First-principles data

N6 Nb4 Ta1 Zr1 in P$\bar{6}$m2 / PET-MAD-S 1.6 (machine-learned potential) / bulk modulus 243 GPa
Al2 Cu2 Pt1 in P3m1 / PET-MAD-S 1.6 (machine-learned potential) / bulk modulus 128 GPa
ordered Li$_2$SiSe$_{0.5}$S$_{2.5}$ in P1 / DFT (PBEsol) / bulk modulus 36 GPa
MgZn3S2Te2 in R3m / DFT (PBEsol) / bulk modulus 54 GPa
Cu1 Lu1 O2 Y1 in I4mm / DFT (PBEsol) / bulk modulus 85 GPa
Ir1 Si1 Ti1 in Pnma / DFT (PBEsol) / bulk modulus 227 GPa
Au1 Co1 Cu1 Sn1 in P3m1 / HSEsol / bulk modulus 115 GPa
Al9 Mo2 Ti1 in Fmmm / HISS / bulk modulus 146 GPa